DFT results

When a (100)-oriented spinel CdIn2S4 surface is calculated with HSE06, as a correction to r²SCAN+rVV10 (remark: about 0.3 eV more on a face of like energy), the ionization potential from the HSE06 hybrid functional is 6.75 eV and the E_vac − E_CBM (HSE06, most stable face) is 4.45 eV.